r²SCAN gives zeta′-Ag2Ga(11-20) (Ga (out of 3 Ga) termination above 2 Ag) a workfunction of 4.49 eV.
r²SCAN predicts that the (10-10) surface of Zr5AgSb3 (space group P63/mcm) (ending in Sb over Zr) has a workfunction of 4.08 eV.
r²SCAN gives the (111) surface of NiCo5S8 (space group F-43m) (ending in Co over 3 S) a workfunction of 5.46 eV.
r²SCAN gives Sc3ZnN(110) (space group Pm-3m, no. 221) (a half-occupied layer of Sc termination above ScZnN) a workfunction of 2.64 eV.
r²SCAN gives GdMg2(110) (space group Fd-3m, no. 227) (a half-occupied layer of Mg termination above GdMg) a workfunction of 3.51 eV.
r²SCAN gives the (010) surface of ThReB4 (space group Cmmm) (ending in Th over 2 B) a workfunction of 3.11 eV.
r²SCAN predicts that the (010) surface of YAu3Si2 (space group C2/m) (ending in YAu3Si2 over YAu3Si2) has a workfunction of 4.35 eV.
r²SCAN predicts that La2W2Si2C(100) (space group C2/m, no. 12) (Si termination above W) has a workfunction of 4.67 eV.
r²SCAN gives HoCu4In(100) (space group F-43m, no. 216) (a half-occupied layer of Ho termination above 2 Cu) a workfunction of 3.11 eV.
r²SCAN gives TmBe13(110) (space group Fm-3c, no. 226) (a half-occupied layer of TmBe termination above Be) a workfunction of 3.99 eV.
r²SCAN gives Au2InGa2(10-11) (space group P6_3/mmc, no. 194) (Au termination above Ga) a workfunction of 4.29 eV.
r²SCAN predicts that chromium aluminium carbide MAX phase(0001) (space group P6_3/mmc, no. 194) (Al termination above Cr) has a workfunction of 4.31 eV.